When a sheet of GeSe$_{2}$ (biaxially strained in plane by +3.2%) is calculated with CHGNet 0.3.0 (machine-learned potential), the strain energy E$_{s}$ is 4.748 meV atom⁻¹ and the mean normal membrane stress (tension positive) is 0.471 N/m. When Pb2ZrTiO6 (I4mm) (+2% biaxial strain in the (100) plane, other dimensions held) is calculated with PBEsol, the strain energy E$_{s}$ is 7.997 meV atom⁻¹ and the avg. in-plane stress (+ = tension) is 4.864 GPa. We ran WC on a sheet of HfNbSe$_{4}$ (+0.5% in-plane uniaxial strain perpendicular to the shortest lattice vector) and found that its strain energy E$_{s}$ is 0.217 meV atom⁻¹ and its in-plane uniaxial stress (+ tensile, − compressive) is 0.369 N/m. We ran r2SCAN on Nb$_{2}$O$_{5}$ (Pbam, no. 55) (+0.5% uniaxial deformation along [010]) and found that its strain energy E$_{s}$ is 0.009 meV atom⁻¹ and its uniaxial stress σ (positive in tension) is 0.060 GPa. When GeBi$_{2}$Te$_{4}$ (R-3m, no. 166) (ε$_{biax}$ = -1% in the (0001) plane) is calculated with GFN1-xTB (tight binding), the strain energy E$_{s}$ is 1.041 meV atom⁻¹ and the avg. in-plane stress (+ = tension) is -0.597 GPa. When SnGe2Se3 (Cm) (-1.6% biaxial strain in the (001) plane) is calculated with SevenNet-0 (machine-learned potential), the strain energy E$_{s}$ is 1.555 meV atom⁻¹ and the avg. in-plane stress (+ = tension) is -0.595 GPa. We ran PET-MAD-S 1.6 (machine-learned potential) on Cu$_{2}$NiSn (Pmmn, no. 59) (ε$_{biax}$ = +4.5% in the (001) plane) and found that its strain energy E$_{s}$ is 28.55 meV atom⁻¹ and its avg. in-plane stress (+ = tension) is 6.944 GPa. We ran MACE-MPA-0 (machine-learned potential) on a sheet of CrCl$_{3}$ (biaxially strained in plane by +3%) and found that its strain energy E$_{s}$ is 10.30 meV atom⁻¹ and its mean normal membrane stress (tension positive) is 1.252 N/m. When Pt$_{3}$Pd$_{5}$ (Cmm2, no. 35) (ε$_{biax}$ = +2% in the (001) plane) is calculated with MACE-MPA-0 (machine-learned potential), the strain energy E$_{s}$ is 11.28 meV atom⁻¹ and the avg. in-plane stress (+ = tension) is 5.747 GPa. When AlSbO$_{4}$ (P3$_{1}$21, no. 152) (ε$_{biax}$ = -3% in the (0001) plane) is calculated with PBE, the strain energy E$_{s}$ is 4.424 meV atom⁻¹ and the avg. in-plane stress (+ = tension) is -1.389 GPa. When SnGe3O8 (Cmmm) (-2.4% uniaxial strain along [010]) is calculated with rigid-ion Morse (force field), the strain energy E$_{s}$ is 8.842 meV atom⁻¹ and the uniaxial stress σ (positive in tension) is -12.07 GPa. We ran r²SCAN+rVV10 on h-BN (+3.6% uniaxial deformation along [1-100]) and found that its strain energy E$_{s}$ is 29.54 meV atom⁻¹ and its uniaxial stress σ (positive in tension) is 29.64 GPa. We ran PET-OMat-S (machine-learned potential) on HfCoNiSi$_{2}$ (I-4m2, no. 119) (-0.5% uniaxial deformation along [110]) and found that its strain energy E$_{s}$ is 0.209 meV atom⁻¹ and its uniaxial stress σ (positive in tension) is -1.072 GPa. We ran GFN1-xTB (tight binding) on cubic AlP (ε$_{biax}$ = +2% in the (111) plane) and found that its strain energy E$_{s}$ is 7.307 meV atom⁻¹ and its avg. in-plane stress (+ = tension) is 2.701 GPa. We ran SCAN on rock-salt ScN (Fm-3m) (-2.4% uniaxial strain along [110]) and found that its strain energy E$_{s}$ is 9.929 meV atom⁻¹ and its uniaxial stress σ (positive in tension) is -11.06 GPa. When GeSi$_{2}$O$_{6}$ (C222, no. 21) (ε$_{biax}$ = +2.25% in the (001) plane) is calculated with PBE, the strain energy E$_{s}$ is 5.331 meV atom⁻¹ and the avg. in-plane stress (+ = tension) is 2.638 GPa. We ran PET-OMat-S (machine-learned potential) on PbSnSSe (R3m, no. 160) (shear strain of +4.5% between the [1-100] and [0001] directions) and found that its strain energy E$_{s}$ is 5.512 meV atom⁻¹ and its shear stress is 1.511 GPa. We ran PBE on CsLaNF (R3m, no. 160) (-3% uniaxial deformation along [11-20]) and found that its strain energy E$_{s}$ is 5.624 meV atom⁻¹ and its uniaxial stress σ (positive in tension) is -2.553 GPa. We ran r2SCAN on rock-salt LaAs (Fm-3m) (-1.2% biaxial strain in the (001) plane) and found that its strain energy E$_{s}$ is 5.085 meV atom⁻¹ and its avg. in-plane stress (+ = tension) is -2.272 GPa. When HfSiC$_{2}$ (R3m, no. 160) (shear strain of +3.38% between the [11-20] and [1-100] directions) is calculated with r2SCAN, the strain energy E$_{s}$ is 4.944 meV atom⁻¹ and the shear stress is 3.539 GPa. When PbSrTi$_{2}$O$_{6}$ (P4mm, no. 99) (uniaxial strain ∥ [110]: +3%, transverse dimensions constant) is calculated with PBEsol, the strain energy E$_{s}$ is 9.740 meV atom⁻¹ and the uniaxial stress σ (positive in tension) is 8.802 GPa. We ran LDA on ordered Ge$_{0.25}$Si$_{0.75}$ (R3m, no. 160) (+1.5% biaxial strain parallel to (0001), zero out-of-plane strain) and found that its strain energy E$_{s}$ is 6.384 meV atom⁻¹ and its avg. in-plane stress (+ = tension) is 3.289 GPa. When 2H-SnS2 (P-3m1) (-3.6% uniaxial strain along [1-100]) is calculated with PBE+D3, the strain energy E$_{s}$ is 11.17 meV atom⁻¹ and the uniaxial stress σ (positive in tension) is -4.271 GPa. When TlTaO$_{4}$ (Cmc2$_{1}$, no. 36) (ε$_{biax}$ = +1.6% in the (001) plane) is calculated with PBE, the strain energy E$_{s}$ is 5.416 meV atom⁻¹ and the avg. in-plane stress (+ = tension) is 3.949 GPa. When NbTi$_{3}$O$_{8}$ (C2/m, no. 12) (+2.4% biaxial strain parallel to (100), zero out-of-plane strain) is calculated with r2SCAN, the strain energy E$_{s}$ is 19.45 meV atom⁻¹ and the avg. in-plane stress (+ = tension) is 11.92 GPa. We ran PBE on ordered In$_{0.5}$Al$_{0.5}$As$_{0.25}$P$_{0.25}$Sb$_{0.5}$ (Pmm2, no. 25) (uniaxial strain ∥ [100]: -4.5%, transverse dimensions constant) and found that its strain energy E$_{s}$ is 18.01 meV atom⁻¹ and its uniaxial stress σ (positive in tension) is -4.463 GPa. When Pb$_{2}$Zn$_{3}$P$_{2}$O$_{2}$ (I4/mmm, no. 139) (-2.4% uniaxial deformation along [100]) is calculated with PET-OMat-S+D3(BJ) (machine-learned potential), the strain energy E$_{s}$ is 3.214 meV atom⁻¹ and the uniaxial stress σ (positive in tension) is -2.656 GPa. When Ba2AgSb (Fm-3m) (+3% biaxial strain in the (001) plane) is calculated with SevenNet-l3i5 (machine-learned potential), the strain energy E$_{s}$ is 10.07 meV atom⁻¹ and the avg. in-plane stress (+ = tension) is 1.421 GPa. We ran GFN1-xTB (tight binding) on a sheet of MoS$_{2}$ (biaxially strained in plane by -2%) and found that its strain energy E$_{s}$ is 9.101 meV atom⁻¹ and its mean normal membrane stress (tension positive) is -2.225 N/m. We ran PBEsol on La$_{3}$Al$_{3}$N$_{2}$O$_{6}$ (Cm, no. 8) (+3% uniaxial deformation along [010]) and found that its strain energy E$_{s}$ is 6.452 meV atom⁻¹ and its uniaxial stress σ (positive in tension) is 4.672 GPa. We ran MACE-MPA-0 (machine-learned potential) on Sr$_{2}$MnFeO$_{6}$ (P4/mmm, no. 123) (+1.6% biaxial strain parallel to (100), zero out-of-plane strain) and found that its strain energy E$_{s}$ is 6.010 meV atom⁻¹ and its avg. in-plane stress (+ = tension) is 4.905 GPa. We ran SevenNet-0 (machine-learned potential) on As$_{3}$N$_{5}$ (Imm2, no. 44) (ε$_{biax}$ = -2.4% in the (100) plane) and found that its strain energy E$_{s}$ is 5.992 meV atom⁻¹ and its avg. in-plane stress (+ = tension) is -3.562 GPa.